Formula	Symmetry	Case	Functional	B0 [GPa]
AlN3ScY	P3m1	-1% (0001) biaxial strain	PBEsol	216
Ir3Pd	Pm-3m	-	PET-OMAD-S (machine-learned potential)	329